Crystal	Space group	Theory	Incompressibility [GPa]
half-Heusler HfCoBi	-	r²SCAN	136
orthorhombic Ti<sub>2</sub>MnIr<sub>2</sub>AuGa<sub>2</sub>	Pmm2, orthorhombic	r²SCAN	158
cubic ZrPtCuAl	F-43m, cubic	r²SCAN	167
monoclinic CaYAl<sub>3</sub>O<sub>7</sub>	P2<sub>1</sub>, monoclinic	r²SCAN	123
SrVH2O	I4/mcm	r²SCAN	98
monoclinic ScMg<sub>2</sub>Pd<sub>2</sub>Zn<sub>2</sub>	C2/m, monoclinic	r²SCAN	87
monoclinic HfTi<sub>5</sub>C<sub>3</sub>	C2/m, monoclinic	r²SCAN	190
hexagonal Sc<sub>3</sub>PdPtIn<sub>3</sub>	P-6, hexagonal	r²SCAN	96
tetragonal MgHfZr<sub>2</sub>	P4/mmm, tetragonal	r²SCAN	76
hexagonal MgPtGa	P-62m, hexagonal	r²SCAN	113
orthorhombic LiMnPO<sub>4</sub>	Cmcm, orthorhombic	r²SCAN+U	114
tetragonal BaRu<sub>2</sub>Ga<sub>2</sub>B	P4/mmm, tetragonal	r²SCAN	91
tetragonal Sr<sub>4</sub>YSe<sub>5</sub>	I4/m, tetragonal	r²SCAN+rVV10	54
AgCu2SbTe4	I-42m	r²SCAN+rVV10	53
cubic Zr<sub>6</sub>Rh<sub>7</sub>Al<sub>16</sub>	Fm-3m, cubic	r²SCAN	155
orthorhombic Mg<sub>5</sub>Ga<sub>6</sub>	Cmmm, orthorhombic	r²SCAN	53
Li5V(PO4)2F2	P21/c	r²SCAN+U	84
Y3Ir2Si4	C2/m	r²SCAN	117
tetragonal TiTa<sub>2</sub>O<sub>6</sub>	P4<sub>2</sub>/mnm, tetragonal	r²SCAN+U	199
triclinic CaGe<sub>2</sub>O<sub>5</sub>	P-1, triclinic	r²SCAN	136
cubic Mo3NNiPt	P213, cubic	r²SCAN	305
monoclinic Al<sub>2</sub>VCl<sub>8</sub>	C2/c, monoclinic	r²SCAN+U+rVV10	13
hexagonal BaRh<sub>3</sub>Zn<sub>2</sub>	P6/mmm, hexagonal	r²SCAN	119
monoclinic TiCoPd	C2/m, monoclinic	r²SCAN	169